Relaxed structures from a DFT study of interstitial C near the interface of amorphous HfO2 on amorphous InGaZn4O7

They can include metastable forms and reference structures, such as a clean host or a free molecule. Learned potentials proposed many of the starting structures, and made any amorphous part.

A periodic cell (CGa22Hf80In22O314Zn88, charge +3, net moment 1 μB), relaxed in HSE06:
527
Lattice="11 11 0 -11 11 0 0 0 26.5684" pbc="T T T"
O -6.601 8.56 0.081
O 4.401 8.596 0.06
O -0.074 7.107 0.537
O -0.067 18.12 0.541
O 2.934 6.454 0.593
O 2.936 17.431 0.613
O -1.282 20.507 0.822
In 1.52 2.493 0.925
O -4.26 8.977 0.928
O 6.77 8.97 0.898
O -1.291 9.5 0.873
In 1.457 13.522 0.877
Zn 0.22 21.736 1.039
Zn -3.668 7.126 1.114
Zn 0.136 10.803 1.065
Zn -3.659 18.095 1.111
O -4.831 5.561 1.308
O 1.903 9.997 1.275
O -4.842 16.555 1.322
O 1.252 4.473 1.424
Zn -8.124 8.361 1.403
Zn 2.874 8.371 1.377
Zn -5.109 12.77 1.407
O -5.887 10.965 1.508
O 5.174 10.975 1.495
Zn 5.896 12.793 1.458
O 1.255 15.473 1.498
O -9.147 9.923 1.623
In -3.031 10.502 1.575
In 7.994 10.488 1.581
Zn 4.402 6.025 1.947
O -0.116 1.569 1.977
O -0.14 12.571 2.035
Zn 4.409 17.014 1.964
Zn 3.319 11.067 2.132
Zn -0.842 7.901 2.192
Zn -7.689 11.033 2.245
O 7.84 12.425 2.25
Zn -0.82 18.911 2.188
O -3.192 12.42 2.3
Zn 5.532 9.146 2.508
Zn -5.47 9.15 2.535
O -8.366 12.845 2.535
O 2.626 12.861 2.476
O -5.636 14.229 2.538
O 5.392 14.247 2.586
O -2.103 4.11 2.683
Zn -4.083 4.379 2.708
O -2.12 15.107 2.683
Zn -4.103 15.347 2.701
Ga -1.681 2.353 2.75
O -2.579 7.23 2.783
O -6.777 7.801 2.849
O 4.199 7.818 2.822
Ga -1.709 13.349 2.781
O -2.568 18.242 2.773
Zn 1.458 5.167 3.183
Zn 1.471 16.172 3.243
O 3.442 5.429 3.586
O 0.107 6.502 3.648
O -3.948 9.948 3.579
O 7.047 9.948 3.564
O 3.454 16.422 3.613
Zn 0.982 12.849 3.74
In 3.738 14.21 3.747
O 0.106 17.502 3.658
Zn 0.982 1.838 3.758
In -7.25 14.228 3.756
O -0.733 9.165 3.912
O -0.743 20.159 3.909
O 3.976 10.565 3.982
In -1.957 5.691 4.132
O -6.99 10.55 4.063
In -1.964 16.689 4.119
O 1.724 3.545 4.416
Zn -2.784 8.662 4.439
Zn 8.214 8.657 4.425
Zn -5.198 11.23 4.413
Zn 5.77 11.215 4.402
O 1.737 14.524 4.447
O -1.02 1.862 4.478
O -1.04 12.87 4.51
O -3.905 4.866 4.627
Ga 3.61 7.055 4.575
O 2.182 8.353 4.572
O -3.919 15.866 4.611
Ga 3.636 18.057 4.583
O 2.191 19.333 4.613
Zn -0.858 10.932 4.736
Zn 10.146 10.922 4.734
Ga 0.399 7.939 4.775
Ga 0.4 18.942 4.777
O -5.97 13.082 5.037
O 5.019 13.069 5.038
O -9.726 11.284 5.121
O 1.281 11.302 5.101
Ga -8.263 10.01 5.203
Ga 2.739 10.027 5.169
Zn -4.613 14.36 5.518
Zn 6.373 14.356 5.509
O 5.056 7.402 5.647
O -2.713 7.175 5.675
O -5.937 7.389 5.684
O -2.728 18.173 5.664
Zn 1.05 4.675 5.912
O -0.95 4.946 5.861
Zn 1.045 15.667 5.938
O -0.956 15.946 5.854
Zn -1.426 3.046 6.098
Zn -4.474 6.137 6.089
O -2.093 10.403 6.123
O 8.906 10.408 6.121
Zn -1.428 14.052 6.112
Zn -4.488 17.143 6.061
O 2.384 6.079 6.262
O 2.368 17.063 6.3
O -4.979 10.849 6.395
O 6.017 10.849 6.38
O 0.084 7.913 6.575
O 0.066 18.922 6.575
Ga 1.185 1.321 6.681
Zn 5.368 8.977 6.734
Ga 1.194 12.334 6.666
O -3.222 13.411 6.748
O 7.781 13.407 6.738
Zn -5.626 8.976 6.753
Zn -6.326 12.303 6.769
Zn 4.68 12.308 6.779
O 0.467 2.972 6.921
O -7.694 9.478 6.907
O 3.305 9.502 6.877
O 0.464 13.975 6.938
O -5.625 15.523 6.895
O 5.374 15.508 6.905
Ga -3.303 11.5 6.956
Ga 7.692 11.498 6.955
In -1.53 6.548 7.333
In -1.535 17.547 7.315
Zn -0.808 9.546 7.372
O -8.141 12.103 7.411
O 2.861 12.121 7.416
Zn -0.817 20.551 7.38
Zn 3.704 5.278 7.482
Zn 3.707 16.277 7.494
Zn 1.984 7.631 7.557
Zn 1.979 18.628 7.564
O 0.11 0.278 7.748
O 0.142 11.261 7.728
O -3.349 5.508 8.009
O -3.343 16.499 7.994
O 6.349 8.326 8.335
O -4.636 8.327 8.357
In -4.411 14.65 8.432
In 6.593 14.65 8.439
Ga -8.334 10.433 8.482
Ga 2.667 10.444 8.473
O -5.75 13.018 8.499
O 5.251 13.018 8.514
Zn 0.649 3.868 8.724
O -0.305 5.561 8.747
Zn 0.642 14.876 8.741
O -0.309 16.574 8.737
O -1.593 8.371 8.757
O -3.286 11.248 8.761
O 7.701 11.246 8.764
O -1.608 19.38 8.771
O 2.619 4.123 8.876
O 3.497 6.866 8.851
O 1.483 9.058 8.853
O 2.614 15.13 8.913
O 3.501 17.878 8.862
O 1.461 20.061 8.851
Zn -7.671 13.336 9.214
Zn 3.33 13.339 9.218
Zn -6.352 8.339 9.44
Zn 4.628 8.343 9.417
Ga 0.252 0.91 9.479
Ga 0.256 11.896 9.46
In -4.237 6.444 9.626
O -6.791 10.233 9.594
O 4.201 10.237 9.598
Zn -5.239 11.521 9.598
Zn 5.754 11.519 9.613
In -4.258 17.447 9.582
O -0.288 2.585 9.848
In -3.281 9.326 9.803
In 7.705 9.333 9.806
O -8.944 11.75 9.838
O 2.058 11.753 9.844
O -0.32 13.562 9.81
O -5.635 15.887 10.041
O 5.369 15.889 10.055
In -0.05 8.914 10.296
In -0.065 19.935 10.299
In 3.306 5.477 10.441
O -0.866 10.844 10.406
O 10.13 10.872 10.442
O -3.638 14.1 10.412
O 7.372 14.098 10.416
In 3.324 16.502 10.448
Ga -0.711 5.896 10.479
Zn -2.741 12.338 10.452
Zn 8.258 12.33 10.48
Ga -0.742 16.923 10.459
O -4.947 7.974 10.848
O 6.06 7.979 10.817
O -2.56 6.1 10.904
O -2.588 17.115 10.882
O -6.918 13.054 11.042
O 0.494 7.116 11.124
O -4.09 10.96 11.09
O 6.899 10.965 11.107
O 4.074 13.08 11.062
O 0.483 18.125 11.12
Zn -5.443 14.327 11.36
Zn 5.576 14.335 11.378
O -2.073 8.836 11.498
In -7.636 10.97 11.508
In 3.336 10.962 11.534
O -2.075 19.87 11.515
Zn -2.573 4.241 11.641
Zn -2.588 15.254 11.623
O -0.575 4.549 11.75
O -0.598 15.541 11.692
Zn -0.247 2.62 11.807
Zn -0.272 13.608 11.765
O -9.38 9.793 11.913
O 2.335 4.536 12.042
O 1.616 9.783 11.957
O 3.689 6.884 12.076
O 2.289 15.612 12.056
O 3.71 17.897 12.101
Zn 2.027 7.923 12.232
Zn -1.587 10.586 12.246
Zn 2.051 18.939 12.184
Zn 9.395 10.602 12.293
O -1.932 12.568 12.333
O 9.071 12.578 12.361
Zn -8.262 13.645 12.425
Zn 2.709 13.673 12.351
Ga -5.82 7.944 12.543
Ga 5.154 7.932 12.481
Zn -2.72 18.376 12.537
Zn -2.648 7.353 12.582
O -6.278 9.735 12.602
O 4.716 9.708 12.595
Zn -4.607 10.782 12.939
O 1.013 12.8 12.925
O 1.004 1.823 13.018
Zn 6.363 10.784 12.964
Zn 0.571 16.436 13.029
Zn 0.358 5.523 13.188
O -5.894 14.972 13.184
O 5.15 15.015 13.191
O 6.495 7.048 13.4
O -4.444 7.058 13.43
O 3.724 11.894 13.476
O -7.297 11.951 13.45
O -2.824 4.095 13.559
Zn 3.417 5.127 13.575
Zn -9.934 10.861 13.594
O -2.856 15.078 13.552
Zn 3.48 16.097 13.601
Zn 1.041 10.799 13.685
O -4.462 12.599 13.806
O 6.522 12.616 13.802
O 1.374 18.114 13.814
Zn -4.484 5.112 13.942
O 1.377 7.099 13.851
O -0.814 9.938 13.887
Ga -2.732 13.249 13.911
Ga 8.251 13.275 13.934
Zn -4.552 16.093 13.926
O -1.483 17.654 13.882
O -1.441 6.6 13.978
O -0.776 20.972 13.957
O -3.826 9.609 14.304
O 7.219 9.604 14.297
O 2.92 14.184 14.347
Zn -0.27 19.09 14.299
O 2.906 3.182 14.524
Zn -0.27 8.104 14.456
O -0.1 15.23 14.548
Zn 4.002 10.219 14.588
Zn -6.937 10.257 14.571
O -0.13 4.244 14.693
O -6.502 8.213 14.744
Hf -6.207 13.248 14.656
Hf 4.771 13.245 14.652
O 4.478 8.226 14.816
O -8.835 9.678 14.805
O 2.13 9.644 14.932
Hf 1.092 13.65 14.909
Hf 1.065 2.671 15.035
O 9.334 12.53 15.252
O -1.66 12.568 15.252
Hf -1.758 16.174 15.264
O 3.137 5.72 15.403
Hf -2.232 10.336 15.391
Hf 8.762 10.327 15.428
O 3.065 16.733 15.42
Hf 2.617 18.685 15.414
Hf -1.778 5.178 15.47
Hf 2.553 7.66 15.534
Hf -4.466 7.901 15.519
Hf 6.46 7.876 15.483
O 1.006 11.825 15.549
O -3.751 16.919 15.545
O -3.758 5.934 15.62
O -9.982 11.808 15.616
O -6.273 11.704 16.032
O 4.697 11.732 16.039
O -3.058 3.677 16.145
O -5.881 14.743 16.063
O 5.011 14.778 16.076
O -2.538 19.344 16.137
O -2.543 8.388 16.15
O 0.623 19.103 16.212
O 0.638 7.839 16.266
O -2.892 14.74 16.257
O 7.451 11.487 16.443
O -3.499 11.509 16.495
O -0.707 9.946 16.584
Hf -9.74 10.181 16.669
O 1.743 14.328 16.736
O 1.673 3.312 16.874
Hf 1.326 10.318 16.887
O -0.809 21.03 16.867
Hf 3.365 4.528 17.039
O -5.663 6.647 16.994
O 5.437 6.669 16.993
O -5.126 9.157 17.023
O 5.892 9.165 16.997
O -1.127 16.982 16.988
O -8.079 8.832 17.134
Hf 3.3 15.618 17.113
O -1.341 6.074 17.221
Hf -4.531 4.807 17.314
O 2.892 8.848 17.259
Hf -2.305 13.063 17.343
Hf 8.635 13.053 17.273
Hf -4.413 15.873 17.312
Hf -1.023 18.91 17.42
Hf -0.881 8.056 17.564
Hf -5.149 11.131 17.606
Hf 5.802 11.127 17.59
O -0.973 3.561 17.689
O 2.031 11.761 18.029
O 2.968 6.249 18.091
O -0.797 14.48 18.129
Hf -6.529 8.013 18.171
Hf 4.5 8.011 18.185
O -8.917 11.613 18.207
O -0.762 12.036 18.21
O 2.901 17.278 18.249
O -0.795 1.237 18.416
Hf 0.94 13.325 18.446
O -6.062 15.384 18.447
O 7.46 14.296 18.512
O 4.837 15.341 18.493
O -3.409 14.36 18.638
O -3.283 17.086 18.624
Hf 0.628 2.851 18.717
O 0.259 9.613 18.703
O -3.497 6.014 18.79
O 7.627 11.644 18.83
O 0.793 20.895 18.831
O -2.306 8.803 18.927
O -3.326 11.692 18.888
O -6.257 9.995 18.968
O 4.804 9.951 18.965
O -2.059 19.783 18.969
O 2.498 3.821 19.08
Hf -1.83 4.873 19.136
O 2.329 14.851 19.099
C -9.41 10.948 19.213
O -5.793 12.603 19.179
O 5.168 12.588 19.203
O 0.5 7.226 19.293
Hf -1.823 15.813 19.268
O 0.426 18.237 19.372
O 0.189 4.662 19.608
Hf -1.542 10.69 19.586
Hf 9.388 10.758 19.574
Hf 1.895 5.813 19.824
O -5.421 7.547 19.843
O 5.677 7.482 19.8
Hf -6.736 14.344 20.023
Hf 1.821 16.736 19.979
Hf 4.163 14.285 20.075
Hf -3.359 7.679 20.21
Hf 7.698 7.744 20.235
Hf 1.142 8.86 20.345
O -8.622 10.48 20.264
Hf 7.194 13.098 20.378
O 2.896 7.661 20.459
Hf -6.518 11.127 20.54
O 0.814 12.997 20.463
Hf -3.694 13.119 20.496
O -2.209 3.56 20.589
O 2.479 10.4 20.575
Hf 4.421 11.035 20.552
O -0.055 15.728 20.557
O 2.794 18.627 20.616
Hf 1.055 19.698 20.589
O 0.418 2.222 20.743
O -1.936 6.395 20.808
O -2.039 17.401 20.842
O -1.865 12.281 20.854
O -2.347 14.746 20.876
O 8.888 12.059 20.979
O 3.509 5.05 21.112
O -0.053 10.439 21.078
O -7.675 12.745 21.068
O 5.863 14.54 21.104
O -5.08 14.555 21.108
O -0.12 21.383 21.063
O 3.429 12.719 21.246
O 3.429 15.975 21.155
O -2.589 9.628 21.305
O 8.332 9.555 21.265
O -4.728 11.518 21.341
O 6.229 11.532 21.386
Hf 4.707 7.431 21.626
Hf -0.679 13.779 21.57
Hf -6.345 7.536 21.69
Hf -9.479 11.903 21.75
O 4.763 9.491 21.876
O -6.322 9.588 21.894
Hf 1.683 11.736 21.895
Hf -1.292 2.54 22.123
O 6.743 7.98 22.112
O -4.273 8.068 22.12
O -0.001 8.136 22.059
O -0.184 18.991 22.128
O 1.27 5.999 22.183
O 1.303 16.99 22.262
Hf -0.884 16.884 22.424
O 5.687 5.936 22.641
O -5.303 5.981 22.569
Hf -0.987 6.252 22.607
O 7.645 13.565 22.642
Hf 6.648 10.019 22.668
Hf -4.372 10.086 22.716
O -9.249 9.588 22.771
Hf -1.093 9.929 22.809
Hf 9.853 9.896 22.844
O -3.499 13.385 22.758
O -0.747 4.297 22.908
O -0.13 12.183 22.928
O 1.6 14.23 22.874
O 1.647 3.213 23.014
Hf 2.809 4.734 23.01
Hf -4.533 15.12 23.023
Hf 6.386 15.175 23.011
O -0.057 0.971 23.062
O 1.744 9.776 23.053
Hf 2.8 15.7 23.083
O -0.736 14.978 23.206
O 3.522 7.279 23.298
O 3.497 18.239 23.337
Hf 1.543 7.755 23.44
O -2.773 16.546 23.392
O -2.863 5.515 23.458
O 8.28 10.974 23.549
Hf 1.425 18.67 23.54
O -2.042 8.077 23.639
O -6.481 14.542 23.604
O 4.501 14.574 23.645
O -2.718 10.823 23.663
O -8.536 11.976 23.654
O -2.271 19.399 23.846
O 2.335 12.051 23.866
Hf -3.948 7.144 24.095
Hf 7.073 7.109 24.089
O -5.3 11.586 24.208
O 5.731 11.704 24.211
O 6.036 8.941 24.448
O -1.483 2.276 24.506
O -0.006 6.755 24.525
O -4.928 8.931 24.471
Hf 0.503 13.447 24.538
O -0.172 17.686 24.48
Hf 0.635 2.41 24.584
O -0.086 20.508 24.601
O -0.213 9.668 24.712
Hf -3.304 12.527 24.672
Hf 7.604 12.528 24.665
Zn -1.853 4.238 24.761
O 2.424 5.652 24.791
Hf -9.115 10.425 24.819
Hf -6.907 12.89 24.812
O 2.308 16.724 24.802
Hf 4.028 12.938 24.887
Zn -1.871 15.166 24.918
O -3.784 14.642 24.998
O 7.169 14.592 24.973
Hf 1.867 10.431 25.076
O -1.483 13.084 25.055
O -5.421 6.091 25.186
O 5.588 6.121 25.235
O 2.142 8.395 25.275
O 2.198 19.449 25.254
Hf 3.884 7.13 25.422
Hf 3.861 18.113 25.443
O 2.37 13.974 25.614
Hf -1.203 19.099 25.649
O 2.408 2.824 25.672
O -0.035 4.074 25.657
Hf -1.135 8.129 25.658
O -7.371 11.012 25.715
O 3.703 11.055 25.748
O -0.062 15.082 25.77
O 0.791 0.79 25.949
O -2.849 7.119 25.881
O -2.833 17.974 25.897
Hf -5.483 10.177 26.082
Hf 5.565 10.17 26.065
O 0.801 11.908 26.06
O -3.779 11.39 26.335
O 7.332 11.378 26.288
O -5.83 13.586 26.311
Zn -5.074 15.416 26.29
Zn 5.927 15.415 26.29
Hf 1.072 5.641 26.36
O 5.132 13.608 26.383
Hf 1.041 16.615 26.433
